First-principles data

When an N atom (bonded to 3 H, and to Si of the surface) of intact adsorbed NH3 on bare (10-10) β-Si3N4 (coverage 0.76 × 10¹⁴ cm⁻²) is calculated with HSE06 ΔSCF on r2SCAN+rVV10 geometries (remark: its lab check passed, but had no case like this), the N 1s core-level binding energy (CLBE, from the surface's pre-adsorption vacuum level, aligned to one measured peak) is 409.08 eV and the ΔEB(N 1s) relative to the substrate line is 5.49 eV. We ran HSE06 ΔSCF on r2SCAN+rVV10 geometries on a surface N atom (bonded to 3 Ga, and to C of the adsorbate; level with the adsorbate-free surface's top heavy atom) beside intact adsorbed C2H4 on pristine GaN(10-10) (coverage 1.01 × 10¹⁴ cm⁻²) (remark: its lab check passed, but had no case like this) and found that its N 1s core-level binding energy (CLBE, from the surface's pre-adsorption vacuum level, aligned to one measured peak) is 401.99 eV and its ΔEB(N 1s) relative to the substrate line is 0.20 eV. When an N atom (in C8H25HfN4; bonded to H, 2 C and Hf; donating an H bond to O) of reacted Hf(NMe2)4 (turned into C8H25HfN4 (with H from the slab, on O)) on hydroxylated wurtzite ZnO(10-10) with 3.0 terminal OH, 3.0 bridging OH and 3.0 H2O per nm² (coverage 0.75 × 10¹⁴ cm⁻²) is calculated with PBEsol ΔSCF on r2SCAN+rVV10 geometries (remark: its lab check passed, but had no case like this; other products may be lower), the N 1s core-level binding energy (CLBE, from the surface's pre-adsorption vacuum level, aligned to one measured peak) is 404.08 eV. When an N atom (in C4H12HfN2; bonded to 2 C and Hf, and to Ga of the surface) of the adsorbed product of the step O-H* + O-Hf(NMe2)3* → (O)2Hf(NMe2)2* + HNMe2 (earlier: Hf(NMe2)4 binds at O-H and loses NMe2 as HNMe2) on OH-terminated amorphous InGaZnO4 (6.9 OH nm⁻²) (coverage 0.86 × 10¹⁴ cm⁻²) is calculated with r2SCAN ΔSCF on r2SCAN+rVV10 geometries (remark: its lab check passed, but had no case like this; one small patch, and a learned potential made the glass; the surface is metastable, as it has a lower form; the product may have lower forms), the N 1s core-level binding energy (CLBE, from the surface's pre-adsorption vacuum level, aligned to one measured peak) is 403.15 eV. When an N atom (in C6H18HfN3; bonded to 2 C and Hf) of the adsorbed product of the step Hf(NMe2)3* → Hf(NMe2)2* + NMe2* (earlier: Hf(NMe2)4 dissociates at its bond to NMe2) on bare Ge(100), with buckled dimers (p(2×2)) (coverage 0.78 per nm²) is calculated with PBEsol ΔSCF on r2SCAN+rVV10 geometries (remark: its lab check passed, but had no case like this; the product may have lower forms; less sure, as electrons probably drifted into a level that the hole pulls down), the N 1s core-level binding energy (CLBE, from the surface's pre-adsorption vacuum level, aligned to one measured peak) is 403.55 eV. We ran PBEsol ΔSCF on HSE06 geometries on an added N atom (bonded to 2 H at 1.00 to 1.01 Å and 1 Si at 1.70 Å; 0.3 Å into the amorphous SiO2 from the Si0.75Ge0.25/SiO2 interface at the channel's upper face) at a Si dangling bond (backed by one Ge, one O and one Si) with added NH2 (charge 0; 0.3 Å into the amorphous SiO2 from the Si0.75Ge0.25/SiO2 interface at the channel's upper face) in a stack of HfO2/SiO2/strained-Si0.75Ge0.25(001) stack (Si in-plane lattice parameter) (remark: atoms' shifts narrowly missed their lab check; one small model of the interface; the alloy is an ordered stand-in) and found that its N 1s BE referenced to the Si0.75Ge0.25 VBM (calibrated to a single experimental peak) is 398.10 eV. We ran r2SCAN ΔSCF on r2SCAN+rVV10 geometries on an N atom (bonded to 2 C and Si, and to Hf of the surface) of intact adsorbed SiH2(NMe2)2 on OH-terminated amorphous HfO2 (6.7 OH nm⁻²) (coverage 0.84 × 10¹⁴ cm⁻²) (remark: its lab check passed, but had no case like this; one small patch, and a learned potential made the glass) and found that its N 1s core-level binding energy (CLBE, from the surface's pre-adsorption vacuum level, aligned to one measured peak) is 403.54 eV. When an N atom (in a molecule with no bond to the surface; bonded to H and 2 C; accepting an H bond from O) of intact adsorbed HNEt2 on amorphous SiO2 with 4.1 OH per nm² (coverage 0.69 per nm²) is calculated with HSE06 ΔSCF on r2SCAN+rVV10 geometries (remark: its lab check passed, but had no case like this; one small patch, and a learned potential made the glass; the surface is metastable, as it has a lower form; at best metastable, as a reacted form is lower), the N 1s core-level binding energy (CLBE, from the surface's pre-adsorption vacuum level, aligned to one measured peak) is 405.12 eV. We ran r2SCAN ΔSCF on r2SCAN+rVV10 geometries on an N atom (bonded to 2 C and Zr; N-C 1.45 Å, N-Zr 2.06 Å) of intact adsorbed Zr(NEtMe)4 on bare Cu(111) (coverage 0.67 per nm²) (remark: its lab check passed, but had no case like this) and found that its N 1s binding energy (referenced to the Fermi level, calibrated to one measured line) is 397.82 eV. When an N atom (in C8H21N2Si; bonded to H, C and Si) of reacted SiH2(NHtBu)2 (split into C8H21N2Si (on Si) and H (on Si)) on adsorbate-free Si(100) with buckled Si-Si dimers in a p(2×2) arrangement (coverage 0.42 × 10¹⁴ cm⁻²) is calculated with HSE06 ΔSCF on r2SCAN+rVV10 geometries (remark: its lab check passed, but had no case like this; other products may be lower), the N 1s core-level binding energy (CLBE, from the surface's pre-adsorption vacuum level, aligned to one measured peak) is 403.86 eV. We ran r2SCAN ΔSCF on r2SCAN+rVV10 geometries on an N atom (in C4H12NSi; bonded to 2 C and Si) of the adsorbed product of the step Si-H* + SiH2(NEt2)2 → Si-SiH2(NEt2)* + HNEt2 on H:Si0.5Ge0.5(100)-(2×1) with both atoms of every dimer singly H-terminated (coverage 0.82 × 10¹⁴ cm⁻²) (remark: its lab check passed, but had no case like this; one random arrangement of the alloy; the product may have lower forms) and found that its N 1s core-level binding energy (CLBE, from the surface's pre-adsorption vacuum level, aligned to one measured peak) is 402.76 eV. When an N atom (bonded to 2 C and Ta; one of 4 alike) of intact adsorbed Ta(NMe2)5 on pristine GaAs(110) (coverage 0.74 × 10¹⁴ cm⁻²) is calculated with HSE06 ΔSCF on r2SCAN+rVV10 geometries (remark: its lab check passed, but had no case like this), the N 1s core-level binding energy (CLBE, from the surface's pre-adsorption vacuum level, aligned to one measured peak) is 402.85 eV. We ran PBEsol ΔSCF on r2SCAN+rVV10 geometries on an N atom (in C4H12N2Sn; bonded to 2 C and Sn; accepting an H bond from O) of the adsorbed product of the step O-H* + O-Sn(NMe2)3* → (O)2Sn(NMe2)2* + HNMe2 (earlier: Sn(NMe2)4 binds at O-H and loses NMe2 as HNMe2) on hydroxylated rutile SnO2(110) (OH_t 4.7 nm⁻², OH_br 4.7 nm⁻²) (coverage 0.78 × 10¹⁴ cm⁻²) (remark: its lab check passed, but had no case like this; the product may have lower forms) and found that its N 1s core-level binding energy (CLBE, from the surface's pre-adsorption vacuum level, aligned to one measured peak) is 404.24 eV. We ran PBEsol ΔSCF on r2SCAN+rVV10 geometries on an N atom (bonded to 2 H and C, and to Al of the surface; donating an H bond to O) of intact adsorbed aniline on hydroxylated α-Al2O3(0001), with 5.1 terminal OH and 5.1 bridging OH per nm² (coverage 0.73 per nm²) (remark: at best metastable, as a reacted form is lower; a bond of the surface opens) and found that its N 1s core-level binding energy (CLBE, from the surface's pre-adsorption vacuum level, aligned to one measured peak) is 406.45 eV. We ran PBEsol ΔSCF on r2SCAN geometries on an N atom (bonded to 6 Ti at 2.08 to 2.30 Å; 2.9 Å from the defect's centre; 2.1 Å into the electrode from the electrode's outer plane) at an N vacancy (in the electrode's outer plane) in a stack of amorphous Ta2O5 between TiN(001) electrodes with 5.2 more O per nm² (remark: atoms' shifts narrowly missed their lab check; one small model of the interface) and found that its N 1s BE (vs. EF, calibrated to one measured line) is 397.33 eV, its N 1s binding energy shift with respect to the average peak position within the electrode without the defect is -0.15 eV, its initial-state (IS) core-level shift ΔEIS of N 1s, with the mean binding energy inside the electrode of the defect-free system taken as zero is -0.10 eV and its screening term of ΔBE(N 1s) vs. avg. BE inside the electrode without the defect is -0.05 eV. We ran PBEsol ΔSCF on r2SCAN+rVV10 geometries on an N atom (in C9H24N3Zr; bonded to 2 C and Zr; one of 2 alike) of the adsorbed product of the step O-H* + Zr(NEtMe)4 → O-Zr(NEtMe)3* + HNEtMe on monoclinic ZrO2(001) hydroxylated to 7.5 bridged OH groups/nm² (coverage 0.93 × 10¹⁴ cm⁻²) (remark: its lab check passed, but had no case like this; the product may have lower forms) and found that its N 1s core-level binding energy (CLBE, from the surface's pre-adsorption vacuum level, aligned to one measured peak) is 402.45 eV. We ran r2SCAN ΔSCF on r2SCAN+rVV10 geometries on an N atom (in C12H35HfN4; bonded to H, 2 C and Hf; donating an H bond to O; one of 3 alike) of reacted Hf(NEtMe)4 (turned into C12H35HfN4 (with H3 from the slab, on O)) on fully oxygen-covered TiN(111), with the O adatoms extending the N sublattice and a third of them carrying H (coverage 0.62 × 10¹⁴ cm⁻²) (remark: its lab check passed, but had no case like this; an idealized termination; other products may be lower; the hole is probably overscreened in this small cell) and found that its N 1s binding energy (referenced to the Fermi level, calibrated to one measured line) is 400.88 eV, its ΔEB(N 1s) relative to the substrate line is 3.66 eV and its N 1s final-state shift vs. the substrate line is 1.77 eV. We ran r2SCAN ΔSCF on r2SCAN+rVV10 geometries on an N atom (bonded to 3 C and Al) of intact adsorbed AlH3(NMe3) on clean Ru(0001) (coverage 0.99 × 10¹⁴ cm⁻²) (remark: its lab check passed, but had no case like this; the hole is probably overscreened in this small cell) and found that its N 1s binding energy (referenced to the Fermi level, calibrated to one measured line) is 402.22 eV. When an N atom (bonded to 6 Ta at 2.17 to 2.30 Å; 3.1 Å from the defect's centre; 2.2 Å into the electrode from the electrode's other outer plane) at an N vacancy (4.4 Å into the electrode from the electrode's outer plane) in a stack of amorphous HfO2 sandwiched between TaN(001) electrodes with 4.8 additional O atoms/nm² is calculated with PBEsol ΔSCF on r2SCAN geometries (remark: atoms' shifts narrowly missed their lab check; one small model of the interface; the stack has a lower, rebuilt form), the N 1s BE (vs. EF, calibrated to one measured line) is 398.36 eV, the N 1s binding energy shift with respect to the average peak position within the electrode without the defect is 0.06 eV, the initial-state (IS) core-level shift ΔEIS of N 1s, with the mean binding energy inside the electrode of the defect-free system taken as zero is 0.04 eV and the screening term of ΔBE(N 1s) vs. avg. BE inside the electrode without the defect is 0.02 eV. We ran PBEsol ΔSCF on r2SCAN+rVV10 geometries on an N atom (in C2H5N; bonded to 2 C, and to 2 Ir of the surface) of the adsorbed product of the step NMe2* → MeN=CH2* + H* (earlier: NMe2 is adsorbed alone) on clean Ir(111) (coverage 0.98 × 10¹⁴ cm⁻²) (remark: its lab check passed, but had no case like this; the product may have lower forms) and found that its N 1s binding energy (referenced to the Fermi level, calibrated to one measured line) is 398.79 eV. We ran PBEsol ΔSCF on r2SCAN geometries on an N atom (bonded to 5 Ti at 2.06 to 2.15 Å; 2.5 Å from the defect's centre; 2.1 Å into the electrode from the electrode's outer plane) at Al on Ti's site (0.4 Å outside the electrode's outer plane) in a stack of m-phase HfO2(010) film between TiN(001) contacts (remark: atoms' shifts narrowly missed their lab check; one small model of the interface; the stack has a lower, rebuilt form) and found that its N 1s BE (vs. EF, calibrated to one measured line) is 396.99 eV, its N 1s binding energy shift with respect to the average peak position within the electrode without the defect is -0.27 eV, its initial-state (IS) core-level shift ΔEIS of N 1s, with the mean binding energy inside the electrode of the defect-free system taken as zero is -0.27 eV and its screening term of ΔBE(N 1s) vs. avg. BE inside the electrode without the defect is 0.00 eV. We ran HSE06 ΔSCF on r2SCAN+rVV10 geometries on a surface N atom (bonded to 3 Al, and to Hf of the adsorbate; 0.1 Å above the adsorbate-free surface's top heavy atom) beside intact adsorbed Hf(NMe2)4 on pristine AlN(10-10) (coverage 0.59 × 10¹⁴ cm⁻²) (remark: its lab check passed, but had no case like this; partly dissociated, with a bond stretched by over 18%) and found that its N 1s core-level binding energy (CLBE, from the surface's pre-adsorption vacuum level, aligned to one measured peak) is 401.49 eV and its ΔEB(N 1s) relative to the substrate line is 0.37 eV. We ran PBEsol ΔSCF on r2SCAN+rVV10 geometries on a surface N atom (bonded to 5 Ta, and to Ti of the adsorbate; 0.6 Å below the adsorbate-free surface's top heavy atom) beside intact adsorbed Ti(OiPr)4 on distorted cubic TaN(100) without adsorbates (coverage 0.65 × 10¹⁴ cm⁻²) (remark: its lab check passed, but had no case like this; the thin slab distorts; the surface is metastable, as it has a lower form; the slab is probably too thin, so it may be 0.4 eV off) and found that its N 1s binding energy (referenced to the Fermi level, calibrated to one measured line) is 398.50 eV and its ΔEB(N 1s) relative to the substrate line is -0.14 eV. When an added N atom (bonded to 3 Ge at 1.90 to 1.92 Å; 1.2 Å into the Ge from the interface) at a Ge dangling bond (backed by three Ge) with N in place of the Ge (charge -2; 1.2 Å into the Ge from the interface) in a stack of Al2O3/Ge(001) interface is calculated with HSE06 ΔSCF (remark: atoms' shifts narrowly missed their lab check; one small model of the interface), the N 1s peak position in binding energy (zero at the Ge VBM, one-point experimental calibration) is 396.15 eV.